formula; space group; system; theory; result
PtPdSi₂; #26; (010) face, 12.0 Å film; PET-MAD-S 1.6 (machine-learned potential); surface energy 2.01 J/m²
InGaNAs; #160; (112̄0) face, 9.3 Å film; HISS; calculated smallest direct gap 0.633 eV
LaAlSiO5; C2/c; -; OFR2; volume 11.4 Å³ per atom
MgZrPdCu; #216; -; GGA-PBEsol; "elastic constant C44 53.05 GPa; Poisson's ratio (Hill average) 0.350; longitudinal speed of sound in a polycrystal 4.955 km/s; transverse speed of sound in a polycrystal 2.382 km/s; elastic Debye temperature 313.7 K"
Ga₆P₄SbAs; #21; neutral point defect As_P (site 2 of 2), 48-atom cell, from the pure elements; PET-OMAD-S (machine-learned potential); formation energy 0.13 eV
dinickel silicide; #129; (100) face, 15.3 Å film; MACE-MPA-0 (machine-learned potential); surface energy 1.84 J/m²
Sc₅Co₄Ga; #123; (110) face, 4.4 Å film; HSE06; magnetic moment 0.35 μB per atom
ordered CsCuCdSe₁.₅S₀.₅; #8; -; DSH; calculated band gap 3.69 eV
Ba₂CaMoO₆; #12; (010) face, 11.7 Å film; HLE17; electron affinity 4.23 eV
Co₃Cu; #123; (110) face, 7.0 Å film; HSE06; calculated band gap 0.00 eV
CuSO4; P-42c; (101) surface, 7.9 Å film; GGA-PBEsol; surface energy 0.10 J/m²
AgCu2; P-3m1; Au substituting for Ag, 1 in 9; r²SCAN; "lattice constant a 2.725 Å; lattice constant c 6.369 Å; mean distance from the doped site to its 12 nearest neighbours 2.726 Å; change in volume per atom 0.230 %"